Simulation summary

Task: estimate the rev-vdW-DF2 result for Si2H6 adsorbed on Mo(321) precovered with 10.8 F per nm² (1.11 nm² cell) (remark: an adsorbate has partly split; an adsorbed state may be short-lived; it may split as it lands).
Answer: adsorbate net charge from Bader charge analysis -0.50 e, work-function difference between the surface with and without the adsorbate 0.21 eV and maximum harmonic vibrational wavenumber of the adsorbate 2172 1/cm

Task: estimate the RPBE at r2SCAN's lattice result for a B–B defect pair (B_Si–B_Si) in 4H-silicon carbide (4H polytype, charge 0, C1 symmetry, local vibrational mode: the highest of 4, mainly a stretch of C-B) (remark: may lie within the host's longitudinal optical band).
Answer: harmonic vibrational frequency 954 1/cm